First-principles data

W3Fe5 in P4/mmm, at 3 GPa | DFT-LDA | mean density of states in a window of roughly ±0.2 eV centred on EF: 1.041 states/eV per atom | spin polarization near EF: -6.87 % | largest local magnetic moment (spin contribution): 1.707 Bohr magnetons
Ba2Au2Sn intermetallic in Immm, no. 71, (100) plane strained biaxially by +3% | LDA (VWN) | mean density of states in a window of roughly ±0.2 eV centred on EF: 0.409 states/eV per atom